First-principles data

According to r2SCAN, TaIr$_{3}$Al$_{2}$ (P4/mmm) has a mass density of 15.83 g/cm3, an energy relative to competing phases of -3 meV per atom, a cohesive energy of 7.04 eV/atom and a DOS at E$_{F}$ of 0.26 per eV per atom.
According to r2SCAN, ordered Cd$_{0.25}$Zn$_{0.75}$O (Pmn2$_{1}$) has a mass density of 6.05 g/cm3, an energy relative to competing phases of 25 meV per atom and a cohesive energy of 3.62 eV/atom.
According to r2SCAN+rVV10, Mn$_{3}$CrSe$_{6}$ (R$\bar{3}$) has a mass density of 5.56 g/cm3, an energy relative to competing phases of 38 meV per atom, a cohesive energy of 3.80 eV/atom and a DOS at E$_{F}$ of 0.35 per eV per atom.
According to r2SCAN+rVV10, cobalt blue (CoAl$_{2}$O$_{4}$) has a mass density of 4.47 g/cm3, an energy relative to competing phases of -8 meV per atom and a cohesive energy of 6.17 eV/atom. Experiment gives CoAl2O4 (Fd-3m) a density of 4.37 g/cm³ (cubic).
At the r2SCAN+rVV10 level, Tl$_{2}$Sn$_{2}$S$_{5}$ (C2/c) shows a mass density of 5.72 g/cm3, an energy relative to competing phases of 9 meV per atom and a cohesive energy of 3.49 eV/atom. When it is measured, the density is 5.73 g/cm³ (monoclinic, calculated from X-ray cell).
At the r2SCAN+rVV10 level, Ca16Mg7WBi16 (P1) shows a mass density of 5.87 g/cm3, an energy relative to competing phases of 93 meV per atom and a cohesive energy of 3.22 eV/atom.
According to r2SCAN, TaPt$_{4}$ (I4/m) has a mass density of 20.51 g/cm3, an energy relative to competing phases of 58 meV per atom, a cohesive energy of 6.70 eV/atom and a DOS at E$_{F}$ of 0.98 per eV per atom.
According to r2SCAN, Ag$_{8}$PdGa$_{7}$O$_{16}$ (C2/m) has a mass density of 7.32 g/cm3, an energy relative to competing phases of 14 meV per atom and a cohesive energy of 4.17 eV/atom.
According to r2SCAN, BiAl(BO3)2 (R-3) has a mass density of 5.77 g/cm3, an energy relative to competing phases of 1 meV per atom and a cohesive energy of 5.99 eV/atom.
According to r2SCAN+rVV10, BiAl2S4 (P4/nnc) has a mass density of 3.87 g/cm3, an energy relative to competing phases of -19 meV per atom and a cohesive energy of 4.22 eV/atom.
According to r2SCAN, Cu$_{2}$GeTeSe$_{2}$ (Imm2) has a mass density of 5.79 g/cm3, an energy relative to competing phases of 11 meV per atom and a cohesive energy of 3.40 eV/atom.
At the r2SCAN level, α-PbO2-type MgF$_{2}$ shows a mass density of 3.22 g/cm3, an energy relative to competing phases of 7 meV per atom and a cohesive energy of 4.98 eV/atom. Measurements on MgF2 (P42/mnm) find a density of 3.18 g/cm³ (Irtran-1) and a cohesive energy of 363.7 kcal/mol (298 K).
According to r2SCAN, MnPt5Ga (P4/mmm) has a mass density of 16.60 g/cm3, an energy relative to competing phases of 70 meV per atom, a cohesive energy of 5.40 eV/atom and a DOS at E$_{F}$ of 0.69 per eV per atom.
According to r2SCAN, YInO$_{3}$ (R$\bar{3}$) has a mass density of 6.13 g/cm3, an energy relative to competing phases of 53 meV per atom and a cohesive energy of 5.82 eV/atom.
According to r2SCAN+rVV10, Y$_{4}$AgTe (Pnma) has a mass density of 5.96 g/cm3, an energy relative to competing phases of 34 meV per atom, a cohesive energy of 4.45 eV/atom and a DOS at E$_{F}$ of 0.81 per eV per atom.
At the r2SCAN level, KAg$_{23}$S$_{8}$F$_{8}$ (P1) shows a mass density of 6.81 g/cm3, an energy relative to competing phases of 14 meV per atom and a cohesive energy of 3.07 eV/atom.